- gas-phase dissociative ionization e⁻ + Mg(EtCp)(NH2) → Mg(EtCp)⁺ + NH2 + 2 e⁻: r2SCAN-D4//ωB97X-D3(BJ) (remark: not checked against measurements) thermochemical threshold at 0 K 9.80 eV
- the gas-phase dissociative electron attachment e⁻ + Sc(NEtMe)2(OH) → Sc(NEtMe)(OH)⁻ (rearranged) + NEtMe: PBE0-D3(BJ)//ωB97X-D3(BJ) (remark: not checked against measurements) thermochemical threshold at 0 K 3.00 eV
- gas-phase ion-pair formation e⁻ + Ta(NtBu)Br → Ta(NtBu)⁺ + Br⁻ + e⁻: CCSD(T)//ωB97X-D3(BJ) (remark: not checked against measurements; a ground state's spin is unsure) thermochemical threshold at 0 K 7.47 eV
- gas-phase dissociative ionization e⁻ + MnEt(CO)4 → Mn(CO)4⁺ + C2H5 + 2 e⁻: PBE0-D3(BJ)//ωB97X-D3(BJ) (remark: not checked against measurements; a ground state's spin is unsure) thermochemical threshold at 0 K 9.46 eV
- gas-phase dissociative electron attachment e⁻ + Mg(EtCp)F → MgF⁻ + EtCp: CCSD(T)//ωB97X-D3(BJ) (remark: not checked against measurements) thermochemical threshold at 0 K 2.16 eV
- the gas-phase dissociative ionization e⁻ + PH2(NiPr2) → PH2⁺ + NiPr2 + 2 e⁻: ωB97M-V//ωB97X-D3(BJ) (remark: not checked against measurements) thermochemical threshold at 0 K 12.45 eV
- gas-phase dissociative ionization of SeH[N(SiMe3)2] by electron impact into SeH⁺, neutral N(SiMe3)2 and 2 electrons, hmds: bis(trimethylsilyl)amido: r2SCAN-D4//ωB97X-D3(BJ) (remark: not checked against measurements) thermochemical threshold at 0 K 12.16 eV
- gas-phase ion-pair formation e⁻ + TiCl3(Me-amd) → TiCl3⁻ + Me-amd⁺ (rearranged) + e⁻, Me-amd: N,N'-dimethylacetamidinato: B2GP-PLYP-D3(BJ)//ωB97X-D3(BJ) (remark: not checked against measurements) thermochemical threshold at 0 K 10.02 eV